Calculated properties

Calculations on the (Te_{Si} + In_{Si}) complex in diamond cubic Si in Fd-3m, cubic (charge 0, spin 1/2, about C3v symmetry, nucleus: Si with 4 Si at 2.36 Å, 4.27 Å from the atom with the most spin, mean of 3 alike) with r2SCAN on HSE06 geometries (remark: the cell is far too small for this state) yield an atomic spin population (Voronoi partitioning) of 0.003 electrons.

Calculations on the Co_{Ga} defect in zinc-blende GaAs in F-43m, cubic (charge -1, spin 3/2, about Td symmetry, nucleus: Ga with 4 As at 2.43 to 2.46 Å, 3.98 Å from the atom with the most spin, mean of 12 alike) with DD-PBE0 on HSE06 geometries yield an atomic spin population (Voronoi partitioning) of 0.013 electrons.

Calculations on the Co_{Si} defect in zinc-blende SiGe in F-43m, cubic (an ordered alloy, charge -1, spin 1, about Cs symmetry, nucleus: Si with 4 Ge at 2.39 to 2.41 Å, 3.93 Å from the atom with the most spin, mean of 4 alike) with r2SCAN on HSE06 geometries yield an atomic spin population (Voronoi partitioning) of 0.022 electrons.

Calculations on the (B_{Si} + Al_{Si}) complex in β-Si3N4 (charge -1, spin 1/2, about Cs symmetry, nucleus: Si with 4 N at 1.71 to 1.78 Å, 1.78 Å from the atom with the most spin) with HSE yield an atomic spin population (Voronoi partitioning) of 0.006 electrons, a l = 0 projected spin population in the atom's PAW sphere of -0.003 electrons, a site-projected net spin of p character (PAW sphere) of -0.006 electrons and a Nd↑ − Nd↓ in the atom's PAW sphere of 0.007 electrons.

With PBEsol on HSE06 geometries, we obtain for the (P_{Si} + N_{O}) complex in hafnon (HfSiO4) (charge +1, spin 1/2, about Cs symmetry, nucleus: Hf with 7 O at 2.07 to 2.29 Å and 1 N at 2.24 Å, 2.24 Å from the atom with the most spin) an atomic spin population (Voronoi partitioning) of -0.005 electrons.

Calculations on Tc on the Ga site in cubic gallium phosphide (charge -1, spin 1/2, about C3v symmetry, nucleus: P with 1 Tc at 2.29 Å and 3 Ga at 2.34 to 2.37 Å, 2.29 Å from the atom with the most spin, mean of 3 alike) with HSE yield an atomic spin population (Voronoi partitioning) of 0.026 electrons, a l = 0 projected spin population in the atom's PAW sphere of -0.002 electrons, a site-projected net spin of p character (PAW sphere) of -0.011 electrons and a Nd↑ − Nd↓ in the atom's PAW sphere of 0.010 electrons.

Calculations on the W_{Zr} defect in monoclinic ZrO2 (charge 0, spin 1, about C1 symmetry, nucleus: Zr with 7 O at 2.05 to 2.28 Å, 3.44 Å from the atom with the most spin) with r2SCAN on HSE06 geometries yield an atomic spin population (Voronoi partitioning) of 0.011 electrons.

With HSE, we obtain for the Au_{Si} defect in zinc-blende SiC (3C polytype, charge -1, spin 1, about C3v symmetry, nucleus: Au with 4 C at 2.11 to 2.14 Å, part of the defect and with the most spin) (remark: the ground state is unsure) an atomic spin population (Voronoi partitioning) of 0.429 electrons, a l = 0 projected spin population in the atom's PAW sphere of -0.011 electrons, a site-projected net spin of p character (PAW sphere) of 0.156 electrons and a Nd↑ − Nd↓ in the atom's PAW sphere of 0.244 electrons.

Calculations on the Y_{Hf} defect in orthorhombic Hf1 O2 in Pca2_1, orthorhombic (charge 0, spin 1/2, about C1 symmetry, nucleus: Hf with 7 O at 2.02 to 2.22 Å, 2.2 Å from the atom with the most spin) with PBEsol on HSE06 geometries (remark: a lower, rearranged state exists; the defect's images may have set the spin's place; the electron may be partly the host's own) yield an atomic spin population (Voronoi partitioning) of -0.011 electrons.

With PBEsol on HSE06 geometries, we obtain for the (Si_{Al} + Ga_{Al}) complex in theta-Al2O3 (charge 0, spin 1/2, on the Al site with 4 O at a mean 1.77 Å and the Al site with 4 O at a mean 1.77 Å, about C1 symmetry, nucleus: Si with 4 O at 1.66 to 1.72 Å, part of the defect and with the most spin) (remark: this charge is never the stable one) an atomic spin population (Voronoi partitioning) of 0.221 electrons.

Calculations on the (V_{Ge} + C_{Ge}) complex in diamond-cubic Ge (at the measured lattice, charge -3, spin 1/2, about Cs symmetry, nucleus: Ge with 4 Ge at 2.45 to 2.46 Å, 5.81 Å from the atom with the most spin) with DD-PBE0 on HSE06 geometries yield an atomic spin population (Voronoi partitioning) of 0.011 electrons.

With HSE, we obtain for the (P_{N} + Be_{Ga}) complex in α-GaN (charge 0, spin 1/2, about Cs symmetry, nucleus: Ga with 3 N at 1.92 to 1.94 Å and 1 P at 2.24 Å, 2.24 Å from the atom with the most spin, mean of 2 alike) an atomic spin population (Voronoi partitioning) of 0.013 electrons, a l = 0 projected spin population in the atom's PAW sphere of -0.002 electrons, a site-projected net spin of p character (PAW sphere) of 0.003 electrons and a Nd↑ − Nd↓ in the atom's PAW sphere of 0.006 electrons.

Calculations on the (Ga_{In} + Al_{In}) complex in cubic In2O3 (charge +1, spin 1/2, on the In site with 6 O at a mean 2.18 Å and the In site with 6 O at a mean 2.19 Å, about C1 symmetry, nucleus: Ga with 5 O at 1.91 to 2.06 Å, part of the defect, 2.71 Å from the atom with the most spin) with HSE yield an atomic spin population (Voronoi partitioning) of -0.007 electrons, a l = 0 projected spin population in the atom's PAW sphere of -0.003 electrons and a site-projected net spin of p character (PAW sphere) of -0.005 electrons.

With HSE, we obtain for the (S_{O} + Hf_{Si}) complex in alpha-quartz SiO2 (charge -1, spin 1/2, about C1 symmetry, nucleus: Hf with 3 O at 1.94 to 1.97 Å and 1 S at 2.42 Å, part of the defect and with the most spin) (remark: this charge is never the stable one) an atomic spin population (Voronoi partitioning) of 0.413 electrons, a l = 0 projected spin population in the atom's PAW sphere of 0.009 electrons, a site-projected net spin of p character (PAW sphere) of 0.010 electrons and a Nd↑ − Nd↓ in the atom's PAW sphere of 0.245 electrons.

Calculations on F on O's site next to Y on Ge's site in α-quartz GeO2 in P3121 (charge -1, spin 1/2, about C1 symmetry, nucleus: F with 1 Y at 2.16 Å and 1 Ge at 2.17 Å, part of the defect, 2.17 Å from the atom with the most spin) with r2SCAN on HSE06 geometries (remark: this charge is never the stable one) yield an atomic spin population (Voronoi partitioning) of 0.128 electrons.

With r2SCAN on HSE06 geometries, we obtain for Tc on Ga's site in InGaZnO4 in P2/m (Ga and Zn ordered in rows, charge +1, spin 3/2, about Cs symmetry, nucleus: In with 6 O at 2.13 to 2.23 Å, 3.66 Å from the atom with the most spin, mean of 2 alike) an atomic spin population (Voronoi partitioning) of 0.005 electrons.